Si(OSiH3)(OH)2-CH3 Si-C bond oxidation by H2O2/F⁻(aq), cluster model of low-k organosilicate glass (nonconcerted oxidation, 3 additional explicit H₂O, 1 M preformed etchant complex) was studied in ωB97M-V/SMD//B3LYP-D4 (remark: this method missed its lab check), where its Gibbs energy change ΔG for forming the prereaction complex from the separated reactants at 25 °C equals 7.8 kJ mol⁻¹, its ΔG at 25 °C from the separated reactants to the first transition state (Si–O bond formation with hydrogen transfer) equals 75.4 kJ mol⁻¹, its free energy of the adduct intermediate relative to the isolated reactants at 25 °C equals 64.9 kJ mol⁻¹, its Gibbs energy of the second transition state relative to the separated reactants (C-O forms, Si-C breaks, O-O breaks and 2 H transfers, 25 °C) equals 159.4 kJ/mol and its G(product complex) − G(separated reactants) at 25 °C equals -332.0 kJ mol⁻¹.
An O atom (neighbours Zn at 1.95 Å (which has 4 O), Zn at 1.96 Å (4 O), In at 2.09 Å (5 O), Zn at 2.14 Å (4 O)) in a-In-Zn-O (cation ratio In:Zn = 1:2) (pristine, quenched model 7) was studied in LAK ΔSCF on r²SCAN geometries (remark: not checked against measurements; a learned potential made the glass), where its O 1s binding energy relative to the average for oxygen in the defect-free film equals 0.26 eV.